Calculated properties

Ra2Ba2O(O2)3 (P4/nmm) by HSE -> calculated E$_{gap}$ 3.18 eV
PtBaSb (P6$_{3}$/mmc) by r²SCAN -> V/N 29.8 A^3/atom
VNbO$_{5}$ (Pnma) by r²SCAN -> density 3.22 g/cm^3, E$_{compound}$ − E$_{competing}$ phases -36 meV per atom, energy of cohesion 6.33 eV per atom
BeTm$_{2}$O$_{4}$(110) (Pnma) by r²SCAN -> surface energy 1.27 J/m^2
molybdenum ditelluride (MoTe$_{2}$) (P$\bar{6}$2c) by r²SCAN+D4 -> density 7.16 g/cm^3, E$_{compound}$ − E$_{competing}$ phases 17 meV per atom [observed: MoTe2 (hexagonal, P63/mmc): density 7.7 g/cm³ (298 K)]
V2O5 (P4/n) by r²SCAN+U -> incompressibility 31 GPa [observed: V2O5 (Pmmn): bulk modulus 50 GPa]
Co$_{3}$CaAs$_{8}$O$_{16}$ (P2) by r²SCAN+U -> density 4.28 g/cm^3, E$_{compound}$ − E$_{competing}$ phases 31 meV per atom
rocksalt barium telluride by HSE -> E$_{form}$ -2.05 eV per atom [observed: formation enthalpy -269.6 kJ/mol]